At the DFT-PBEsol level, HfO2 (P21/c) (baddeleyite structure, axes a < b < c, β = 100°, in hydrostatic tension) (remark: past the peak, where the crystal may have given way) shows a hydrostatic tensile stress at a mean linear strain of 3.2% of 13.6 GPa.

According to HSE06 on r2SCAN geometries, an O atom (bonded to 3 Ga; 3.20 Å from the defect) at an O vacancy (charge 0; the missing O was bonded to 2 In and 1 Zn; nearest metals In at 1.8 Å, In at 1.9 Å, Zn at 2.0 Å, Ga at 3.0 Å and Zn at 3.4 Å) in amorphous phase of InGaZnO4 (3 K/ps quench) (remark: such values missed their lab check; a learned potential made the glass) has an electric quadrupole coupling constant C_Q of the O-17 nucleus of 6.25 MHz.

According to transition-state theory on HSE06-D3(BJ)//r2SCAN+rVV10, the reaction BCl3 → BCl2* + Cl* (opening one of the surface's Si-Si bonds) on Si(100) (2×1) reconstructed surface with every dimer atom capped by one H (1.18 nm² cell, gas at 10 Pa) (remark: r2SCAN+rVV10 missed its lab check on sticking probabilities; with estimated vibrations) has a log10 of the site-normalised net rate (s⁻¹) at 150 °C, parallel reactions not considered of -18.4, a log10 of the site-normalised net rate (s⁻¹) at 250 °C, parallel reactions not considered of -14.8, a log10 of the site-normalised net rate (s⁻¹) at 350 °C, parallel reactions not considered of -12.4 and a log10 of the site-normalised net rate (s⁻¹) at 450 °C, parallel reactions not considered of -11.2.

According to RPBE//rev-vdW-DF2, HCO adsorbed on Si/Ti-terminated C54-TiSi2(131) (axes a < b < c) (remark: the same calculation in rev-vdW-DF2 missed its lab check) has a formation energy taking CH4(g), H2O(g) and H2(g) as reference states of 1.11 eV.

According to r2SCAN+rVV10//rev-vdW-DF2, the reaction AlHI2* → AlHI* + I* on Al-terminated Al3Ti(110) (remark: this method puts whole depositions too far uphill) has an energy change of the surface reaction, each species adsorbed on its own of 0.26 eV.

According to ωB97X-D3(BJ), gaseous InH(NEt2)⁺ (singlet, cation of: (diethylamido)hydridoindium) has a r(In-H) (center to ligand) of 1.648 Å, an interatomic distance d(In-N) of 1.929 Å and a H–In–N interatomic angle of 180 deg.

At the PBE0-D3(BJ)//ωB97X-D3(BJ) level, gaseous InCl2(dmae) (name: dichloro(2-dimethylaminoethoxo)indium) (remark: not checked against measurements) shows a VIE of 9.33 eV, an adiabatic IP (cation undergoes rearrangement) of 8.39 eV, an EA (adiabatic) of 1.24 eV and a vertical detachment energy of the anion of 2.41 eV.

According to r2SCAN+rVV10, bis(ethylcyclopentadienyl)ruthenium adsorbed on a full inhibitor layer of (dimethylamino)trimethylsilane (bound by SiMe3(NMe2) + H* → SiC3H9* + C2H7N; 2.7 per nm²) on amorphous WO3 with 4.1 OH/nm² (model of the native oxide on W) (1.46 nm² cell) (remark: not checked against measurements; one patch of a glass that a learned potential made) has an adsorption energy for molecular (undissociated) adsorption, negative if favorable of -0.67 eV.

At the PBEsol ΔSCF on r2SCAN+rVV10 geometries level, an F atom (bonded to 3 Cu of the surface) of reacted FNO (split into F (on Cu) and NO (on Cu)) on bare Cu(111) (coverage 1.14 per nm²) (remark: its lab check passed, but had no case like this; other products may be lower) shows a F 1s core-electron binding energy (CEBE) from E_F on a scale anchored to one measured line of 683.18 eV.

According to r2SCAN + spin-orbit coupling, Pt8Ti (I4/mmm) (remark: not checked against measurements) has an electron-phonon coupling constant λ of 0.354, a λ_tr along the a axis of 0.368, a c-axis transport electron–phonon coupling constant of 0.374 and an ω_log of 12.7 meV.

According to CCSD(T)//ωB97X-D3(BJ), the gas-phase dissociation SiHEt3 → SiHEt2 + C2H5 (remark: not checked against measurements) has a BDE(0 K) of 3.72 eV.

At the DFT-HSE06 level, Si_2O≡Si dangling bond near the Si(001)/HfO2 interface (0.4 Å into the Si from interface 1, the upper (001) face of Si against HfO2, total charge 0, reaction: Si• + H2 → Si-H + H) (remark: one path at one site in one model; the released atom ends up bonded, not free; an end point may not be fully relaxed; this method missed its lab check) shows an initial-state energy relative to the isolated neutral dangling bond and gas-phase H2 of 0.24 eV and an energy of the separated products relative to the separated reactants of 0.93 eV.

At the DFT-r2SCAN level, an O atom (bonded to 1 In, 1 Ga and 1 Zn; 2.97 Å from the defect) at an O vacancy holding one H (charge +1; as H on metal; the missing O was bonded to 1 In, 1 Ga and 2 Zn; nearest metals Zn at 1.9 Å, Zn at 1.9 Å, In at 2.3 Å, Ga at 2.9 Å and Ga at 3.6 Å) in amorphous In-Ga-Zn oxide (In:Ga:Zn = 1:1:2) (remark: such values missed their lab check; a learned potential made the glass) shows an electric quadrupole coupling constant C_Q of the O-17 nucleus of 4.14 MHz and a quadrupolar asymmetry of 0.24.

According to PBE0-D3(BJ)//ωB97X-D3(BJ), O atom loss from gaseous MoO2F2 to form MoOF2 (remark: not checked against measurements) has a BDE(0 K) of 6.14 eV.

According to r2SCAN + T-matrix and Boltzmann transport, Nb on Ge's site in zinc-blende GeSi (F-43m) (ordered model, charge +1, Nb relaxed off the site, no free-carrier scattering) (remark: this method missed its lab check on dopants that give free carriers; the real, disordered material conducts heat much less well) has a lattice thermal conductivity (LTC) with 1 × 10^17 defects/cm^3 at T = 300 K of 127 W m⁻¹ K⁻¹, a lattice component of the thermal conductivity at 300 K with 1 × 10¹⁸ defects per cm³ of 123 W m⁻¹ K⁻¹, a lattice thermal conductivity κ_l (300 K, 1e19 defects/cm³) of 97.4 W m⁻¹ K⁻¹, a lattice thermal conductivity at 300 K for a defect concentration of 1 × 10²⁰ cm⁻³ of 44.8 W m⁻¹ K⁻¹ and a k_L (300 K, defect conc. 1e21 cm⁻³) of 15.1 W m⁻¹ K⁻¹.

According to PBEsol (partly with r2SCAN force constants) + T-matrix and Boltzmann transport, a Te-for-C substitution (Te_{C}) in 4H-CSi (P63mc) (4H polytype, quasi-cubic (k) C site, charge +2, no free-carrier scattering, averaged over directions) (remark: the same calculation in r2SCAN missed its lab check on dopants that give free carriers; the defect's scattering is probably a little low; from a small supercell, whose images affect the defect strongly) has a threshold defect concentration (10% decrease in lattice thermal conductivity κ_lat, 300 K) of 1e+18 per cm³ and a threshold defect concentration (50% decrease in lattice thermal conductivity κ_lat, 300 K) of 3e+19 per cm³.